Q: What does WC give for Sn2GeSi in Pmm2 ((001)-plane biaxial strain: +1.5%)?
A: The density of states within about 0.2 eV of the Fermi energy is 0.078 states/eV per atom.

Task: estimate the mBEEF result for Ca4La4IrRu in I4/mmm (+1% equibiaxial strain in (001), other strain components zero).
Answer: density of states within about 0.2 eV of the Fermi energy 0.773 states/eV per atom

Task: estimate the r²SCAN result for Co2HfSi2 in I4/mmm (+1.2% [100]/[001] shear strain).
Answer: density of states within about 0.2 eV of the Fermi energy 0.428 states/eV per atom, ΔE vs. the undeformed cell 0.738 meV per atom and shear stress component 1.519 GPa

Task: estimate the HSE result for HfIr in P4/mmm (at the lattice parameters of NbIr).
Answer: density of states within about 0.2 eV of the Fermi energy 0.548 states/eV per atom and ⟨vF⟩ 7.962 10⁵ m/s